Ta2CoPb3O9 [Cmm2] by PBE+U → net spin moment 0.20 Bohr magnetons per atom
cubic Co3O4 by HSEsol → net spin moment 0.00 Bohr magnetons per atom
VSn3S8 [P2/m], +1.5% uniaxial strain along [100], other dimensions held by PBE+D3(BJ) → net spin moment 0.06 Bohr magnetons per atom
TaNb2VO8 [Cmm2], (001)-plane biaxial strain: -0.5% by DFT-r2SCAN → net spin moment 0.33 Bohr magnetons per atom
PbFeZr2O6 [P4/mmm], on the lattice of PbCaZr2O6 by SCAN → net spin moment 0.40 Bohr magnetons per atom
HgMnS2 [P3m1], on the lattice of HgZnS2 by DFT-r2SCAN → net spin moment 1.25 Bohr magnetons per atom
Ni6Pt15Ti7 [P-3m1] by DFT-PBE → net spin moment 0.00 Bohr magnetons per atom
AgFe [P4/mmm], lattice fixed to that of FePt by DFT-PBE → net spin moment 1.39 Bohr magnetons per atom